First-principles data

[r²SCAN] FeNiRhGa [F-43m]: absorption of a small sphere in water (400 to 700 nm) = 12 μm²/μm³, absorption of a small sphere in water (700 to 1350 nm) = 8.2 μm²/μm³
[r2SCAN+U shifted to the HSE06 gap] monoclinic K2WF7 [#15]: refractive index at long wavelengths = 1.51, electronic permittivity = 2.27, refractive index at 589 nm = 1.51, birefringence at long wavelengths = 0.021, birefringence at 589 nm = 0.058, onset of direct absorption at 1 per μm = 5.69 eV